DFT results

We ran DFT-LDA on C3Mo2SiTi2 (P6_3/mmc) ((0001) in-plane biaxial strain of -2.4%, no out-of-plane cell relaxation) and found that its average DOS within approximately ±0.4 eV of the Fermi level is 0.444 states/eV per atom.
When O4TiV (Pmn2_1) is calculated with r²SCAN, the average DOS within approximately ±0.4 eV of the Fermi level is 0.282 states/eV per atom, the spin polarization near the Fermi level is 99.88 % and the largest atomic spin magnetic moment is 0.861 μ_B.
When Br10K3ORe2 (I4/mmm) (-2% axial strain in the [001] direction) is calculated with GGA-PBEsol (remark: doubtful: the average over energy may be far from the value at the Fermi level itself, and can even change the other way), the average DOS within approximately ±0.4 eV of the Fermi level is 0.334 states/eV per atom and the spin polarization near the Fermi level is -40.43 %.
When OSi6 (P-31c) is calculated with GGA-PBEsol, the average DOS within approximately ±0.4 eV of the Fermi level is 0.345 states/eV per atom.
We ran r²SCAN+rVV10 on Al2La3O9Ru (Cmmm) and found that its average DOS within approximately ±0.4 eV of the Fermi level is 0.156 states/eV per atom and its spin polarization near the Fermi level is -6.06 %.
When palladium diselenide (Pa-3) is calculated with DFT-LDA, the average DOS within approximately ±0.4 eV of the Fermi level is 0.553 states/eV per atom.
We ran r²SCAN on Se4SnW (Pmn2_1) (under 2 GPa) and found that its average DOS within approximately ±0.4 eV of the Fermi level is 0.382 states/eV per atom.
When Mo6NiSe8 (R-3) is calculated with optB88-vdW, the average DOS within approximately ±0.4 eV of the Fermi level is 0.721 states/eV per atom and the largest atomic spin magnetic moment is 0.008 μ_B.
We ran r²SCAN on MgMn6Sn6 (P6/mmm) (no spin) (remark: doubtful) and found that its average DOS within approximately ±0.4 eV of the Fermi level is 1.458 states/eV per atom.
When S8VW3 (Pmm2) (-0.8% axial strain in the [100] direction) is calculated with GFN1-xTB (tight binding), the average DOS within approximately ±0.4 eV of the Fermi level is 0.377 states/eV per atom, the strain-induced change in total energy is 0.518 meV per atom and the σ (uniaxial, tension positive) is -1.388 GPa.
When MoCrSb4 (P2/m) is calculated with r²SCAN, the average DOS within approximately ±0.4 eV of the Fermi level is 0.377 states/eV per atom and the largest atomic spin magnetic moment is 3.068 μ_B.
When Ge4Ir5Ni3 (Pmm2) is calculated with vdW-DF, the average DOS within approximately ±0.4 eV of the Fermi level is 0.581 states/eV per atom.
We ran SCAN on Si8Ti3W (Amm2) (keeping the Ti3WAl8 lattice) and found that its average DOS within approximately ±0.4 eV of the Fermi level is 0.638 states/eV per atom.
When P2PtSn3 (P1) (biaxial ε_∥ = -1.6%, (001) plane) is calculated with GGA-PBEsol, the average DOS within approximately ±0.4 eV of the Fermi level is 0.169 states/eV per atom, the strain-induced change in total energy is 5.204 meV per atom and the average in-plane stress (tensile positive) is -2.371 GPa.
When CoNi2PtSi4 (Pm) ((010) in-plane biaxial strain of +2%, no out-of-plane cell relaxation) is calculated with GGA-PBE, the average DOS within approximately ±0.4 eV of the Fermi level is 0.316 states/eV per atom, the strain-induced change in total energy is 11.37 meV per atom and the average in-plane stress (tensile positive) is 6.934 GPa.
We ran RPBE on C6HfNb3Ta2 (Cm) and found that its average DOS within approximately ±0.4 eV of the Fermi level is 0.319 states/eV per atom.
When C6Mo3Ta2Zr (P2/m) (biaxial ε_∥ = +2.4%, (001) plane) is calculated with GGA-PBEsol, the average DOS within approximately ±0.4 eV of the Fermi level is 0.445 states/eV per atom, the strain-induced change in total energy is 21.57 meV per atom and the average in-plane stress (tensile positive) is 12.76 GPa.
We ran vdW-DF2 on Ag4C2F3N3 (P-62m) (remark: doubtful: it relaxed to a cell whose proportions differ from the given one's by over 8%) and found that its average DOS within approximately ±0.4 eV of the Fermi level is 0.433 states/eV per atom.
When Si8C7Ge (P3m1) is calculated with rev-vdW-DF2, the average DOS within approximately ±0.4 eV of the Fermi level is 0.117 states/eV per atom.
We ran GGA-PBE on Fe2CoNi (Pmm2) (+3.6% shear strain between [001] and [010]) and found that its average DOS within approximately ±0.4 eV of the Fermi level is 1.103 states/eV per atom, its spin polarization near the Fermi level is -23.69 % and its largest atomic spin magnetic moment is 2.506 μ_B.
When Hf3Nb3Al2C4 (P3m1) (at 2 GPa) is calculated with GGA-PBE, the average DOS within approximately ±0.4 eV of the Fermi level is 0.313 states/eV per atom.
We ran GGA-PBE on Al2As3Cr6GaMg (P-6m2) (biaxial ε_∥ = +1%, (0001) plane) and found that its average DOS within approximately ±0.4 eV of the Fermi level is 0.745 states/eV per atom, its strain-induced change in total energy is 3.009 meV per atom and its average in-plane stress (tensile positive) is 3.409 GPa.
When PdS2 (Pbca) is calculated with DFT-LDA, the average DOS within approximately ±0.4 eV of the Fermi level is 0.202 states/eV per atom.
We ran GGA-PBEsol on cobalt aluminide (P6_3/mmc) (spin polarization neglected) and found that its average DOS within approximately ±0.4 eV of the Fermi level is 0.991 states/eV per atom and its ΔE vs. the FM-initialized calculation is 8.06 meV per Co atom.
When Pd2SSe3 (Pc) (under 1 GPa) is calculated with rev-vdW-DF2, the average DOS within approximately ±0.4 eV of the Fermi level is 0.310 states/eV per atom.
When MoNbSi8W2 (P2/m) is calculated with PBE+SOC, the average DOS within approximately ±0.4 eV of the Fermi level is 0.212 states/eV per atom.
When MoS8TaW2 (P3m1) is calculated with optB88-vdW, the average DOS within approximately ±0.4 eV of the Fermi level is 0.176 states/eV per atom.
When Re4S5Se3 (P3m1) is calculated with optB88-vdW, the average DOS within approximately ±0.4 eV of the Fermi level is 0.728 states/eV per atom.
When MoNi2Si2Ti (Pmc2_1) is calculated with DFT-LDA, the average DOS within approximately ±0.4 eV of the Fermi level is 0.636 states/eV per atom.
When Mo3SnS4Se4 (Pmm2) (-2.25% biaxial strain in the (010) plane, other dimensions held) is calculated with GFN1-xTB (tight binding) (remark: doubtful: it relaxed to a cell whose proportions differ from the given one's by over 8%), the average DOS within approximately ±0.4 eV of the Fermi level is 0.281 states/eV per atom, the strain-induced change in total energy is 10.35 meV per atom and the average in-plane stress (tensile positive) is -3.977 GPa.
When Co7Fe9 (Pm-3m) is calculated with GGA-PBE, the average DOS within approximately ±0.4 eV of the Fermi level is 0.627 states/eV per atom, the spin polarization near the Fermi level is -45.38 % and the largest atomic spin magnetic moment is 2.762 μ_B.
When iron (I4/mmm) is calculated with GGA-PBEsol, the average DOS within approximately ±0.4 eV of the Fermi level is 1.259 states/eV per atom and the largest atomic spin magnetic moment is 1.397 μ_B. As measured, Fe (γ (fcc)) has an ordered moment of 0.7 μB (for Fe, precipitates in fcc copper, 1.5-4.6 K, neutron diffraction).